Computed values

r2SCAN+rVV10 gives the added Ga atom (originally bonded to 6 F) carrying 1 hfac (the surface has 1 F fewer) on GaF$_3$(01-12) with a single extra GaF$_3$ formula unit (lateral cell area of 2.01 nm²) a Bader charge on Ga of 2.13 e, a total ligand charge by Bader partitioning of -0.62 e, a displacement of the Ga atom toward the vacuum of 0.92 Å, a shortest Ga–surface bond length of 1.87 Å and a number of surface atoms still bonded to the Ga atom of 2.

r2SCAN+rVV10 predicts that a top Ga atom (originally bonded to 3 F and 2 O) carrying 1 dmae (the surface has 1 F fewer; dmae = 2-dimethylaminoethoxide) on fluorinated β-Ga$_2$O$_3$(010) with 11.6×10¹⁴ F/cm² (lateral cell area of 1.37 nm²) (remark: the surface is metastable, as it has a lower form) has a Bader charge on Ga of 2.02 e, a total ligand charge by Bader partitioning of -0.41 e, a displacement of the Ga atom toward the vacuum of 0.26 Å, a shortest Ga–surface bond length of 1.92 Å and a number of surface atoms still bonded to the Ga atom of 4.